First-principles data

Sc5Ag4Li [P4/mmm, #123]; MACE-MPA-0 (machine-learned potential); bulk modulus: 58 GPa
CaSeO3 [P21/c, #14], +0.75% equibiaxial strain in (010); DFT (PBEsol) (remark: doubtful); hole mass (harmonic mean over directions): 3.467 m_e